{"compound": "the reaction Al(CH3)3* → Al(CH3)2* + CH3* on Ni(111)", "method": "harmonic transition-state theory on optB88-vdW//rev-vdW-DF2", "remark": "the same calculation in rev-vdW-DF2 missed its lab check on barriers; it probably has a faster way to split; no saddle, as the path falls straight to the products", "200 °C forward rate constant, log10(k/s⁻¹)": 12.5, "300 °C forward rate constant, log10(k/s⁻¹)": 12.4, "400 °C forward rate constant, log10(k/s⁻¹)": 12.4, "log10(k_rev/s⁻¹) at 300 °C, per site at unit coverages": 9.2, "log10 of the reaction probability per gas-surface collision at 300 °C": 0.0}
{"compound": "gas-phase reaction Mo(OtBu)6 + H2O → Mo(OH)(OtBu)5 + tBuOH", "method": "PBE0-D3(BJ)", "magnitude of the imaginary frequency at the transition state [cm-1]": 160, "TS O-H bond distance (cleaving bond) [Å]": 1.047, "TS Mo-O bond distance (cleaving bond) [Å]": 2.238, "internuclear distance of the partially formed O-H bond in the activated complex [Å]": 1.360, "internuclear distance of the partially formed Mo-O bond in the activated complex [Å]": 2.476}
{"compound": "β-Si3N4(0001) with 6.0 NH2 and 6.0 NH per nm²", "system": "Cl atom (in AlClH2N; bonded to Al; accepting an H bond from N) of the adsorbed product of the step N-AlMeCl* + NH3 → N-AlCl(NH2)* + CH4 (earlier: AlMe2Cl monomer binds at N-H and loses Me as CH4), coverage 0.67 per nm²", "method": "HSE06 ΔSCF on r2SCAN+rVV10 geometries", "remark": "not checked against measurements; the product may have lower forms", "core-level Cl 2p3/2 binding-energy shift (relative to Cl bonded to Al in gaseous AlMe2Cl) [eV]": -2.81}
{"compound": "tetragonal P42/nmc HfO2 with Ce substituting 6.25% of the cations", "system": "in-plane lattice fixed to the polar phase's (001) plane at -2% biaxial strain, most stable orientation of this phase, one Hf30Ce2O64 special quasirandom structure", "method": "DFT-PBEsol", "remark": "the same calculation in r2SCAN+rVV10 missed its lab check; functionals disagree widely", "εr^S (static, mean)": 66.9, "static εr normal to the film (constant strain, C4 axis along the film normal)": 19.5, "smallest principal component of the clamped static dielectric tensor": 19.5, "intermediate principal static dielectric constant (strain-clamped)": 76.4, "largest principal static relative permittivity ε^S": 104.8}
{"compound": "3C-SiC", "system": "Al_C, q = +1, S = 2/2, without phonon–carrier scattering, n_def = 1×10²⁰ cm⁻³", "method": "r2SCAN + T-matrix and Boltzmann transport", "remark": "this method missed its lab check on dopants that give free carriers; the defect's scattering is probably a little low; leaves out scattering by the defect's spin or reorientation; may not be converged in the phonon mesh; rough, as its electronic state depends on the k-points", "phononic thermal conductivity kph at 200 K [W m⁻¹ K⁻¹]": 262, "phononic thermal conductivity kph at 400 K [W m⁻¹ K⁻¹]": 149, "phononic thermal conductivity kph at 600 K [W m⁻¹ K⁻¹]": 108}
{"compound": "α-quartz SiO2", "system": "Cr_Si, charge -1, spin 3/2, about C2 symmetry, nucleus: O with 1 Si at 1.57 Å and 1 Cr at 1.85 Å, 1.85 Å from the atom with the most spin, mean of 2 alike", "method": "r2SCAN on HSE06 geometries", "remark": "in a test radical the isotropic part was over 25% off the all-electron value", "¹⁷O hyperfine coupling (Axx + Ayy + Azz)/3 [MHz]": -11.6, "¹⁷O dipolar hyperfine coupling T (A∥ = a_iso + 2T) [MHz]": -2.23}
{"compound": "gas-phase reaction Hf(OH)(OMe)3 → Hf(OMe)3 + OH", "method": "r2SCAN-D4//PBE0-D3(BJ)", "remark": "not checked against measurements", "bond dissociation enthalpy at 298 K [kJ/mol]": 520.1}
{"compound": "reaction Ti(CH3)2Cp2(g) + Si2H6(g) → TiSi2(s) + 2 CpH(g) + C2H4(g) + 3 H2(g)", "method": "CCSD(T) with measured sublimation enthalpies and rev-vdW-DF2's formation energy of the solid", "enthalpy of reaction at 298 K [eV]": 0.49}
{"compound": "gaseous GaI3", "system": "name: gallium triiodide", "method": "ωB97M-V without VV10//ωB97X-D3(BJ)", "magnitude of the dipole moment [D]": 0.01}
{"compound": "polar orthorhombic (Pca21) Hf0.25Zr0.75O2 with Gd on 12.5% of the cation sites and compensating vacancies on 3.12% of the O sites", "system": "stress-free, one quasi-random Zr21Hf7Gd4O62 cell, single domain, axis 1 the long one and 3 along the polarization as counted from fluorite", "method": "DFT-HSE06", "remark": "not checked against measurements; the polar phase is strongly distorted; a more distorted form of the stress-free polar phase is lower; linear only in small strains", "elastic modulus C44 [GPa]": 47, "elastic modulus C55 [GPa]": 41, "elastic modulus C66 [GPa]": 58}
{"compound": "cleavage of the Si–O bond by H3PO4 in water for the SiF3-OSi(OH)3 cluster model of SiO2", "system": "1 M etchant, 3 more waters treated explicitly, associative channel", "method": "LC-ωPBE-D3(BJ)/SMD//B3LYP-D4", "remark": "this method missed its lab check; in ωB97M-V/SMD it lies below a neighboring minimum, so is no barrier from that side", "Gibbs energy ΔG of transition state 3 (hydrogen transfer step) with respect to infinitely separated reactants at 25 °C [kJ/mol]": 14.0}
{"compound": "clean CoSi2(111) terminated by a Si-Co-Si trilayer", "system": "reaction BuSH → C4H8* + HS* + H* (in which further bonds part too; BuSH = butanethiol), supercell area 1.10 nm², p_gas = 10 Pa", "method": "transition-state theory on r2SCAN+rVV10", "remark": "this method missed its lab check on sticking probabilities; a by-product's leaving isn't counted; a structure isn't fully relaxed; other bonds change too; the product can fall back, so it assumes a further step that takes 1 s; with estimated vibrations", "log₁₀ of the net reaction rate per surface site (s⁻¹) at 150 °C, side reactions ignored": 1.4, "log₁₀ of the net reaction rate per surface site (s⁻¹) at 250 °C, side reactions ignored": -0.4, "log₁₀ of the net reaction rate per surface site (s⁻¹) at 350 °C, side reactions ignored": -2.6, "log₁₀ of the net reaction rate per surface site (s⁻¹) at 450 °C, side reactions ignored": -4.2}
{"compound": "low-density a-InGaZnO4 (ρ = 5.24 g/cm³)", "system": "O atom (neighbours Zn at 1.90 Å (which has 4 O), In at 2.08 Å (4 O), Zn at 2.16 Å (4 O), In at 2.23 Å (5 O); 3.98 Å from the defect) at an O vacancy (charge +2; the missing O was bonded to 3 In and 1 Zn; nearest metals In at 2.4 Å, In at 2.6 Å, Zn at 2.8 Å, In at 3.2 Å and Zn at 3.3 Å)", "method": "HSE06 ΔSCF on r2SCAN geometries", "remark": "not checked against measurements; a learned potential made the glass; includes a lasting rearrangement of the glass; without the cell's charged background, about 0.2 eV higher per unit of positive charge", "XPS chemical shift ΔEb of the O 1s level relative to its mean in the defect-free film [eV]": -0.13}
{"compound": "(Si2Ga)≡N• dangling bond near the Si3N4/polar GaN interfaces", "system": "1.1 Å into the amorphous Si3N4 from interface 1, the Ga face, (0001), of GaN against Si3N4, total charge 0, reaction: N-H → bare N + H on a nearby anion", "method": "HISS + transition-state theory with a kT/h prefactor", "remark": "one path at one site in one model; not checked against measurements", "base-10 logarithm of the zero-point-corrected forward rate in s⁻¹ at 125 °C": -17.4, "base-10 logarithm of the zero-point-corrected forward rate in s⁻¹ at 400 °C": -4.8, "log10 of the ZPE-corrected reverse rate constant in s⁻¹ at 125 °C": -14.3, "log10 of the ZPE-corrected reverse rate constant in s⁻¹ at 400 °C": -3.0}
{"compound": "Al/Rh-terminated RhAl(110) with an adlayer of P atoms", "system": "supercell area of 1.01 nm²", "method": "rev-vdW-DF2", "work function at a coverage of 13.8 per nm² [eV]": 4.42, "average Bader charge per adsorbate at a coverage of 13.8 nm⁻² [e]": -0.21, "work function at a coverage of 14.8 per nm² [eV]": 4.71, "average Bader charge per adsorbate at a coverage of 14.8 nm⁻² [e]": -0.18, "work function at a coverage of 15.8 per nm² [eV]": 4.87, "average Bader charge per adsorbate at a coverage of 15.8 nm⁻² [e]": -0.19}
{"compound": "amorphous oxide with a metal composition of In:Ga:Zn = 3:1:1", "system": "O atom (bonded to 3 In and 1 Ga; 3.03 Å from the defect) at an O vacancy (charge 0; the missing O was bonded to 3 In; nearest metals In at 1.9 Å, In at 1.9 Å, In at 2.0 Å, Ga at 3.5 Å and In at 3.8 Å)", "method": "DFT-r2SCAN", "remark": "such values missed their lab check; a learned potential made the glass", "¹⁷O quadrupolar coupling constant C_Q [MHz]": -2.69, "ηQ": 0.55}
{"compound": "B-Ta2O5", "system": "Na_Ta, at the chemical-potential limit giving the lowest formation energy, Δμ(Na) = -3.26 eV, Δμ(Ta) = -8.07 eV (elemental references)", "method": "r2SCAN with HSE06 band edges", "remark": "not checked against measurements", "defect formation energy of the +4 charge state for EF at the valence band edge [eV]": 2.75, "defect formation energy of the +2 charge state for EF at the valence band edge [eV]": 5.16, "defect formation energy of the +1 charge state for EF at the valence band edge [eV]": 5.76, "defect formation energy of the 0 charge state for EF at the valence band edge [eV]": 6.76, "defect formation energy of the -1 charge state for EF at the valence band edge [eV]": 8.44, "defect formation energy of the -4 charge state for EF at the valence band edge [eV]": 13.61}
{"compound": "polar orthorhombic (Pca21) ZrO2 with Sc on 6.25% of the cation sites and compensating vacancies on 1.56% of the O sites", "system": "(001) film at -2% biaxial strain, one quasi-random Zr30Sc2O63 cell, single domain, axis 1 the long one and 3 along the polarization as counted from fluorite", "method": "DFT-PBEsol", "remark": "not checked against measurements; functionals disagree widely", "effective d33 of a film clamped by its substrate, along the film normal [pm/V]": -1.75}
{"compound": "single Ir atom adsorbed on Ir(211) with 16.4 preadsorbed B atoms per nm²", "system": "supercell area of 1.09 nm²", "method": "optB88-vdW//rev-vdW-DF2", "remark": "the same calculation in rev-vdW-DF2 missed its lab check on clean surfaces; the surface itself rearranges; an adsorbed state may be short-lived", "formation energy referenced to solid Ir [eV]": -0.13, "ΔΔE_ads vs. clean surface (positive = weaker binding) [eV]": -0.62}
{"compound": "PF3 adsorbed on the Si-precovered (15.4 nm⁻²), Co/Si-terminated (100) surface of CoSi", "system": "supercell area of 1.17 nm²", "method": "optB88-vdW//rev-vdW-DF2", "remark": "the same calculation in rev-vdW-DF2 missed its lab check on clean surfaces", "adsorption energy (negative values indicate binding) [eV]": -0.29, "ΔΔE_ads vs. clean surface (positive = weaker binding) [eV]": 1.55}
{"compound": "the gas-phase reaction [In(OEt)3]2 → 2 In(OEt)3", "method": "r2SCAN-D4//PBE0-D3(BJ)", "remark": "not checked against measurements", "reaction enthalpy for dissociation at 298 K [kJ/mol]": 224.9}
{"compound": "Σ9 (110)/(-7-78)[1-10] asymmetric tilt grain boundary in bcc Mo", "method": "DFT-r2SCAN", "remark": "not checked against measurements", "separation work [J m-2]": 4.00}
{"compound": "thermal ALD of IrSi on Si-terminated IrSi(011) (axes b < a < c) from Ir(CH2CHCH2)3, then SiH3CH3", "system": "doses: 10 Pa for 2 s then 100 Pa for 10 s, with 5 s purges", "method": "a mean-field microkinetic model on optB88-vdW//rev-vdW-DF2 (worse than guessing on published processes)", "remark": "this model missed its lab check; growth from the precursor alone may be false; the model has no sink for the precursor's carbon, so any that stays limits growth; no growth of IrSi, with solid C favoured; that may be false, as this functional puts deposition too far uphill", "net Ir growth per cycle at 100 °C [atoms/nm²]": 0.00, "net Si growth per cycle at 100 °C [atoms/nm²]": 0.00}
{"compound": "gaseous TeBr4", "system": "name: tellurium tetrabromide", "method": "CCSD(T)//ωB97X-D3(BJ)", "remark": "not checked against measurements", "vertical ionization potential [eV]": 9.48, "adiabatic ionization energy (AIE) [eV]": 9.23, "vertical electron affinity (VEA) [eV]": 2.03, "adiabatic electron affinity EA_ad [eV]": 3.45, "VDE of the anion [eV]": 4.21}